Simulation summary

A Te_{S}⁰ center (next to 3 Hf) in trigonal ZrHf₂S₄Te₂ (P3̄m1, No. 164) (36 atoms per supercell) was studied in rVV10, where its density of states within about 0.4 eV of the Fermi energy equals 0.269 states/eV per atom.

Within r2SCAN+D3(BJ), a P_{Se} center (next to 3 Pt) in rhombohedral NiPt₃Se₈ (R3̄m, No. 166) (1 out of 32) is found to have a density of states within about 0.4 eV of the Fermi energy of 0.230 states/eV per atom.

Ti2ZnSb3 (P-4m2) was studied in LDA, where its density of states within about 0.4 eV of the Fermi energy equals 0.660 states/eV per atom.

Within PBEsol, an Inᵢ⁰ center in cubic In₂Y₆CO (Fm3̄m, No. 225) (30 atoms per supercell) is found to have a density of states within about 0.4 eV of the Fermi energy of 0.472 states/eV per atom.

Within BEEF-vdW, Bi substituting for Pt in TiPtTe4 (P-3m1) (1 in 4) is found to have a density of states within about 0.4 eV of the Fermi energy of 0.587 states/eV per atom.

Within SCAN+rVV10, ZrTi2Pt9 (P4/mmm) (remark: doubtful: the average over energy may be far from the value at the Fermi level itself, and can even change the other way) is found to have a density of states within about 0.4 eV of the Fermi energy of 0.497 states/eV per atom.

An Al_{Ru} center in L12 Ru₃Nb (1 out of 24) was studied in r2SCAN, where its density of states within about 0.4 eV of the Fermi energy equals 1.002 states/eV per atom.

trigonal WTaSe₃Te (P3m1, No. 156) was studied in rev-vdW-DF2, where its density of states within about 0.4 eV of the Fermi energy equals 0.422 states/eV per atom.

Within r2SCAN+D3(BJ)-ATM, a neutral Si vacancy (site 2 of 2) in W2TiSi2C5 (R3m) (40-atom cell) is found to have a density of states within about 0.4 eV of the Fermi energy of 0.321 states/eV per atom.

A Na_{Ti} center in D019 InTi₃ (5.56% Na substitution) was studied in r2SCAN+rVV10, where its density of states within about 0.4 eV of the Fermi energy equals 1.144 states/eV per atom.

Within HSE06, Y6As2PTe3 (P-1) is found to have a density of states within about 0.4 eV of the Fermi energy of 0.301 states/eV per atom.

Within r2SCAN, a Ga_{Al} center in tetragonal AlPtRhHf (I4̄m2, No. 119) (1 out of 8) is found to have a density of states within about 0.4 eV of the Fermi energy of 0.288 states/eV per atom.

Within r2SCAN+D3(BJ), a Ce_{Nb} center in 2H-NbS₂ (25% Ce substitution) is found to have a density of states within about 0.4 eV of the Fermi energy of 0.620 states/eV per atom.

Within HSE06, tetragonal CuAg₂SiS₄ (I4̄, No. 82) is found to have a density of states within about 0.4 eV of the Fermi energy of 0.511 states/eV per atom.

Zr3Sn (Pm-3m) was studied in LDA, where its density of states within about 0.4 eV of the Fermi energy equals 1.248 states/eV per atom.

rhombohedral Ga₃Co₃Ge (R3̄m, No. 166) was studied in r2SCAN, where its density of states within about 0.4 eV of the Fermi energy equals 0.398 states/eV per atom, its spin polarization ratio near the Fermi energy equals 11.44 % and its largest atomic spin magnetic moment equals 0.592 μ_B.

A Ta_{W} center in orthorhombic ReMoW₂S₈ (Imm2, No. 44) (1 out of 4) was studied in rev-vdW-DF2 (remark: doubtful: the average over energy may be far from the value at the Fermi level itself, and can even change the other way), where its density of states within about 0.4 eV of the Fermi energy equals 0.321 states/eV per atom.

monoclinic Zn₉Sc₂Ca (C2/m, No. 12) was studied in vdW-DF2, where its density of states within about 0.4 eV of the Fermi energy equals 0.639 states/eV per atom.

Within PBEsol, a Ta_{Mo}⁰ center in monoclinic MoNbTaP₃ (Cm, No. 8) (36 atoms per supercell) is found to have a density of states within about 0.4 eV of the Fermi energy of 0.343 states/eV per atom.

A Ge_{Sn} center in monoclinic Bi₂SnPd₆ (Cm, No. 8) (1 out of 4) was studied in optB88-vdW, where its density of states within about 0.4 eV of the Fermi energy equals 0.395 states/eV per atom.

Within PBEsol, a neutral Zr vacancy in Zr2O (P-31m) (27-atom cell) is found to have a density of states within about 0.4 eV of the Fermi energy of 0.652 states/eV per atom.

Within LDA, a Sc_{Ni}⁰ center (4-fold site) in hexagonal Ni₆ScP₄ (P6̄m2, No. 187) (33 atoms per supercell) is found to have a density of states within about 0.4 eV of the Fermi energy of 0.521 states/eV per atom.

A Zrᵢ⁰ center in hexagonal In₂MnZr₆ (P6̄2m, No. 189) (27 atoms per supercell) was studied in r2SCAN, where its density of states within about 0.4 eV of the Fermi energy equals 0.936 states/eV per atom.

Within r2SCAN+SOC, an Au_{Zn} center in hexagonal ZnLaSi (P6̄m2, No. 187) (1 out of 8) is found to have a density of states within about 0.4 eV of the Fermi energy of 0.590 states/eV per atom.